Simulation summary

transition-state theory on r2SCAN+rVV10 gives the reaction O-SiHCl2* + H → O-SiHCl* + HCl (ligand's removal by a hydrogen atom; following O-H* + SiHCl3 → O-SiHCl2* + HCl; the grafted Si is bonded to one O of the surface) on (101) face of α-cristobalite (SiO2) bearing 4.9 single silanols (≡Si–OH) per square nanometre (1.63 nm² cell) (remark: not checked against measurements) a log10 of the rate of crossing the barrier in s⁻¹ (from the gas at 1 Torr, per free site, 100 °C) of -2.5, a log10 of the rate of crossing the barrier in s⁻¹ (from the gas at 1 Torr, per free site, 200 °C) of -0.8, a log10 of the rate of crossing the barrier in s⁻¹ (from the gas at 1 Torr, per free site, 300 °C) of 0.3 and a log10 of the rate of crossing the barrier in s⁻¹ (from the gas at 1 Torr, per free site, 400 °C) of 1.1.

PBE0-D3(BJ)//ωB97X-D3(BJ) predicts that the gas-phase dissociation SbEt → Sb + C2H5 (remark: not checked against measurements) has a bond dissociation energy at 0 K of 1.93 eV.

RPBE gives the Σ5 (001) twist grain boundary in rock-salt ZrN (remark: not checked against measurements; the cut leaves faces that lie above the crystal's plain ones) a work of separation of 0.99 J/m².

DFT (r2SCAN) gives an Al-for-Hf substitution (Al_Hf) in hafnium nitride (HfN) in Fm-3m (rich limits set by the pure elements or spontaneous vacancies, ignoring other compounds) (remark: not checked against measurements) a solution energy (Hf-rich, Al from bulk Al) of 1.67 eV and a solution energy (N-rich, Al from bulk Al) of 0.79 eV.

r2SCAN on PBEsol geometries gives Sb on Mo's site at the 1/2⟨111⟩ screw dislocation in Mo in Im-3m (Burgers vector 1/2⟨111⟩, line along ⟨111⟩, one defect per 8.1 Å of line) (remark: this method missed its lab check in other metals) a binding energy to the dislocation (positive if they attract) of 0.68 eV.

HSE06 on r2SCAN+rVV10 geometries gives polar Pca2₁ ZrO2 containing Cr on 12.5% of cation sites together with compensating O-site vacancies on 3.12% of O sites (stress-free, one quasi-random Zr28Cr4O62 cell, lowest unconstrained path found for polarization reversal in 32 formula units) (remark: the saddle is unconfirmed) a theoretical band gap (at the transition state) of 3.4 eV.

DFT (PBEsol) predicts that the band of the Si-H stretch of SiH bonded to Ge and two Si (one mode per cell) at the reacting site after the step H* + H* → H2(g) (at two bonded surface atoms (Ge-H and Ge-H)) on H-covered Si(110) (1.3 nm² cell) (remark: the product may have lower forms) has a mean length of the stretching bonds of 1.513 Å.

ωB97M-V/SMD//B3LYP-D4 gives the aqueous cleavage of the Ge-Ge bond of Ge(GeH3)(OH)2-GeH3 (a cluster model of germanium) by F⁻ with NH4⁺ (3 further explicit waters, etchant at 1 mol/L, its parts already together, associative path) (remark: this method missed its lab check) a Gibbs energy of the product complex relative to the separated reactants (25 °C) of 31.5 kJ/mol.

PBE0-D3(BJ)//ωB97X-D3(BJ) gives the gas-phase dissociative electron attachment e⁻ + AlMe(OtBu) → Al(OtBu) + CH3⁻ (remark: not checked against measurements) a thermochemical threshold energy at 0 K of 1.53 eV.

rev-vdW-DF2 predicts that N-doped Janus 2H-WSSe monolayer, N on the S sublattice, free-standing (remark: not checked against measurements) has a formation energy when neutral (from N2 gas and α-S) of 1.67 eV.

r2SCAN-D4//ωB97X-D3(BJ) predicts that the gas-phase dissociation InMe2Br → InMeBr + CH3 (remark: not checked against measurements) has a bond dissociation energy at 0 K of 2.35 eV.

harmonic transition-state theory on rev-vdW-DF2 gives the reaction cyclo[C(CHCH2)CCHCHCH]* → cyclo[C(CH)CCHCHCH]* + CH2* on Si-terminated IrSi(011) (axes b < a < c) (remark: this method missed its lab check on barriers) a log10 of the forward rate constant in s⁻¹ (200 °C) of -0.8, a log10 of the forward rate constant in s⁻¹ (300 °C) of 1.8, a log10 of the forward rate constant in s⁻¹ (400 °C) of 3.6 and a log10 of the backward rate constant in s⁻¹ (300 °C, per site at unit coverages) of 4.7.

PBEsol ΔSCF on r2SCAN+rVV10 geometries gives a surface Ru atom (bonded to 6 Al and 4 Ru, and to N of the adsorbate; 0.3 Å above the adsorbate-free surface's top heavy atom; one of 2 alike) beside intact adsorbed Ti(NMe2)4 on clean RuAl(110) (coverage 1.00 per nm²) (remark: its lab check passed, but had no case like this; its calibration, in a metal, may not carry over) a core-level Ru 3d5/2 binding energy (from the Fermi level, calibrated to one measured line) of 279.00 eV.

r2SCAN+rVV10 predicts that SiH(NMe2)3 adsorbed on Ge(100)-(2×1), with one Cl on each dimer atom (coverage 0.78 per nm², intact) (remark: the gap nearly closes, so it's sensitive to the cell and method) has a shortest nonbonded distance from adsorbate N to surface Cl of 3.10 Å and a largest change in Si-N bond length on adsorption of 0.013 Å.

DFT (PBEsol) predicts that the C54 TiSi2 (011) twin boundary with interstitial oxygen (0.88 solute atoms per nm², with a the shortest axis and c the longest) (remark: not checked against measurements) has a segregation energy from the same sort of site in bulk TiSi2 (negative if bound) (most stable site) of -0.72 eV.

r2SCAN-D4//ωB97X-D3(BJ) predicts that gaseous Mo(iPrCp)⁺ (triplet, rearranged, cation of: (isopropylcyclopentadienyl)molybdenum) has an electronic energy of the quintet relative to the triplet of 0.21 eV.